According to DFT (r2SCAN), Pd$_6$PtAu$_3$ (Pbam) has a magnetic moment of 0.15 μB/atom. According to DFT (r2SCAN), Rb$_2$LiGaF$_6$ (R$\bar{3}$m) has a gap slope with pressure of 109 meV/GPa, a calculated gap slope with log volume of -5.12 eV, a calculated least direct gap slope with log volume of -5.12 eV and a hydrostatic bulk modulus of 46.8 GPa. At the DFT (r2SCAN) level, CrPd$_9$In$_2$ (P4/mmm) shows a states at the Fermi level of 0.77 per eV per atom. According to DFT (r2SCAN), Cs3PmSb2O6 (P-3m1) (remark: 4f levels left out) has an energy above hull of 0.0 meV/atom, a density of 5.32 g/cm³ and a formation energy with spin-orbit coupling of -2.105 eV/atom. According to DFT (r2SCAN), Sr$_2$Ag$_6$Zn$_3$ (R$\bar{3}$c) has a unscreened plasma energy of free electrons of 4.89 eV, a lowest plasmon of 7.56 eV, a plasmonic quality −ε1/ε2 at 633 nm of 1.1, a sunlight absorbed by an opaque piece of 26 %, a daylight through a 10 nm film of 32 % and a width of hyperbolic range of 0.00 eV. At the DFT (r2SCAN) level, PdPt$_5$Cu$_4$ (P4/mmm) shows a magnetisation of 0.028 T and a spin polarisation at Fermi level of -9 %. At the DFT (r2SCAN) level, TiTa$_3$Ir$_4$ (P4/mmm) shows an electrons per atom (filled shells, Ti 3d) of 2.8, a band centre from the Fermi level (filled shells, Ti 3d) of -3.08 eV, an electrons per atom (filled shells, Ta 5d) of 3.9, a band centre from the Fermi level (filled shells, Ta 5d) of -2.94 eV, an electrons per atom (filled shells, Ir 5d) of 7.9 and a band centre from the Fermi level (filled shells, Ir 5d) of -3.54 eV. At the DFT (r2SCAN) level, BaNi$_2$As$_4$ (I4/mmm) shows a field gradient Vzz (Ba) of -5.85 ×10²¹ V/m², a field gradient's asymmetry (Ba) of 0.00, a quadrupole coupling size (Ba) of 33.4 MHz, a highest NQR line (Ba) of 16.7 MHz, a field gradient Vzz (Ni) of -0.56 ×10²¹ V/m² and a field gradient's asymmetry (Ni) of 0.00. According to DFT (r2SCAN), hilgardite-1A (Ca$_2$B$_5$O$_9$Cl·H$_2$O) (P1) has an elastic constant (C44) of 25.2 GPa, an elastic constant (C55) of 59.5 GPa, an elastic constant (C66) of 71.6 GPa, an elastic constant (C14) of -0.2 GPa, an elastic constant (C15) of 0.4 GPa and an elastic constant (C16) of -13.8 GPa. According to DFT (r2SCAN), Pr6N3S4Br (Pnma) has an electron density of states mass of 2.5 m_e, an effective density of conduction states at 300 K of 9.7e+19 per cm³, a distance to the next conduction band of 0.00 eV, a hole mass of 1.9 m_e, a hole density of states mass of 3.7 m_e and an effective density of valence states at 300 K of 1.8e+20 per cm³. At the r2SCAN shifted to the HSE06 gap level, GdSc(BO$_3$)$_2$ (R$\bar{3}$) shows a refractive index at 589 nm (across c) of 1.83 and a refractive index at 589 nm (along c) of 1.77. At the DFT (r2SCAN) level, BaMg$_2$NiZn (P4/mmm) shows an electrons per atom (filled shells, Ba 5p) of 6.0, a band centre from the Fermi level (filled shells, Ba 5p) of -14.02 eV, an electrons per atom (filled shells, Ni 3d) of 9.2, a band centre from the Fermi level (filled shells, Ni 3d) of -1.70 eV, an electrons per atom (filled shells, Zn 3d) of 10 and a band centre from the Fermi level (filled shells, Zn 3d) of -6.87 eV.